DFT results

Formula & Space group & Method & Remark & Energy of adsorption of H minus that of OH using the Hammer–Hansen–Nørskov revised PBE (RPBE) functional [eV] \\
\hline
Cu$_{3}$AsS$_{4}$ & #215 & RPBE & −1.30 eV and −1.00 eV on other faces & -1.31 \\
CaIn2Bi & P4/mmm & RPBE & relaxed again to a volume 10% larger than its try's & 0.86 \\
Pd6S & P-31c & RPBE & −1.05 eV on another face & -1.40 \\
Ti4ZnGa3 & Fmmm & RPBE & +0.84 eV and +0.99 eV on other faces & 0.64 \\
Rh$_{7}$Sn$_{3}$ & #12 & RPBE & −0.73 eV on another face & -1.01 \\